Ru(0001) slab with an ordered (2×2) overlayer of O adatoms in threefold hcp positions (¼ monolayer), Ru atom (in O2Ru; bonded to 2 O, and to 2 Ru of the surface) of reacted RuO4 (split into O2Ru (on Ru) and 2 × O (on Ru)), adsorbed at an areal density of 0.99/nm² / RPBE ΔSCF on r2SCAN+rVV10 geometries (remark: not checked against measurements; other products may be lower; less sure for a transition metal in a compound) / XPS chemical shift of Ru 3d5/2 vs. Ru bonded to 4 O in RuO4(g) (adsorbate-free surface work function added) -8.84 eV
beta-Si3N4 (space group P63/m), carbon atom occupying a nitrogen lattice site complexed with a carbon atom occupying a silicon lattice site, C1 geometry, q = +1 / PBEsol at r2SCAN's lattice (remark: the structure may be metastable in r2SCAN) / mean distance from C to 3 N neighbours (for the defect's C nearest to N, 84-site cell, one k-point) 1.516 Å / bond length r(C–C) in the defect center (84-site supercell, one k point) 1.692 Å
Si0.5Ge0.5(100)-(2×1) with the dangling bond of each dimer atom saturated by one H, reaction Ge-H* + SiH2Cl2 → Ge-SiH2Cl* + HCl, 1.22 nm² surface unit cell, gas-phase pressure of 10 Pa / transition-state theory on ωB97M-V//r2SCAN+rVV10 (remark: r2SCAN+rVV10 missed its lab check on sticking probabilities; one random arrangement of the alloy; with estimated vibrations) / log10 of the net turnover frequency in s⁻¹ at 150 °C, neglecting competing reactions -18.1 / log10 of the net turnover frequency in s⁻¹ at 250 °C, neglecting competing reactions -14.5 / log10 of the net turnover frequency in s⁻¹ at 350 °C, neglecting competing reactions -12.0 / log10 of the net turnover frequency in s⁻¹ at 450 °C, neglecting competing reactions -10.2
amorphous InGaZnO4 of low density (5.24 g/cm³), O atom (neighbours Zn at 1.85 Å (which has 3 O), Ga at 1.90 Å (5 O), Ga at 1.95 Å (4 O); 3.53 Å from the defect) at an O vacancy (charge 0; the missing O was bonded to 1 In, 1 Ga and 1 Zn; nearest metals Ga at 1.5 Å, In at 1.9 Å, Zn at 3.0 Å, Zn at 3.4 Å and Zn at 3.7 Å) / r2SCAN (remark: such values missed their lab check; a learned potential made the glass) / ¹⁷O QCC (C_Q) 5.87 MHz / EFG asymmetry parameter η 0.13
Zr(NMe2)4 adsorbed on Si(100)-(2×1), with one Cl on each dimer atom, adsorbed as the whole molecule, 0.85 per square nanometre / r2SCAN+rVV10 (remark: not checked against measurements; the gap nearly closes, so it's sensitive to the cell and method; at best metastable, as a reacted form is lower in r2SCAN+rVV10) / adsorption energy (negative if bound) -0.63 eV
gas-phase reaction Co(MeCp)2 + NH3 → Co(MeCp)(NH2) + MeCpH / transition-state theory on PBE0-D3(BJ) (remark: not checked against measurements; a ground state's spin is unsure; the products need a change of spin; the barrier from the reactants' complex may be much higher) / log10 of the effective first-order rate constant in s⁻¹ for 100 Pa of coreactant at 200 °C -11.3 / log10 of the effective first-order rate constant in s⁻¹ for 100 Pa of coreactant at 300 °C -8.9 / log10 of the effective first-order rate constant in s⁻¹ for 100 Pa of coreactant at 400 °C -7.3
an O vacancy with added H near the interface of amorphous HfO2 on amorphous InGaZn4O7, 1.8 Å into the amorphous InGaZn4O7 from interface 1 / HSE06 (remark: one site in one model; a lower structure may be missing; the passivant doesn't stay bonded at the defect; includes a wider rearrangement of the stack; not checked against measurements) / energy required to remove the H atom to a free neutral atom at fixed defect charge +2 2.33 eV
single K atom on free-standing monolayer 1H-MoTe2 with one Te of the top layer substituted by O, at the energy maximum along the penetration reaction coordinate / r2SCAN+rVV10 / closest K–Mo distance 3.25 Å / deformation energy of the sheet 4.83 eV